DFT results

Formula & Case & Functional & Remark & Result \\
\hline
H segregated at the Σ3 (112)[1$\bar{1}$0] symmetric tilt grain boundary in fcc Ir & one solute atom per 0.72 nm² & PBEsol & the same calculation in r2SCAN missed its lab check & segregation energy at the most stable site, relative to an interstitial site in bulk Ir (negative = favorable segregation) -0.63 eV \\
C at the coincidence interface between Ir(111) and bcc Ta(110) & one solute atom per 0.77 nm², matched at 6:5 surface cells, rotated by 19.5°, Ta strained by 0.8% and -1.3% & r2SCAN & not checked against measurements; an idealized interface, with no sites tried inside the Ta & segregation energy at the most stable site, relative to an interstitial site in bulk Ir (negative = favorable segregation) -2.68 eV \\
C at the Ir(111)/TaN(0001) coincidence interface with N-terminated WC-type TaN & one solute atom per 1.02 nm², matched at 16:13 surface cells, rotated by 13.9°, TaN strained by 2.7% and 2.7% & PBEsol & not checked against measurements; an idealized interface, with no sites tried inside the TaN & segregation energy at the most stable site, relative to an interstitial site in bulk Ir (negative = favorable segregation) -1.30 eV \\
N segregant at the coincidence interface between Ir(111) and β-Si$_{3}$N$_{4}$(0001) & most stable interstitial site, one solute atom per 1.60 nm², matched at 25:3 surface cells, rotated by 30°, Si3N4 strained by 3.2% and 3.2% & r2SCAN & not checked against measurements; an idealized interface, with no sites tried inside the Si3N4 & segregation energy relative to an interstitial site in bulk Ir (negative = favorable segregation) -2.38 eV \\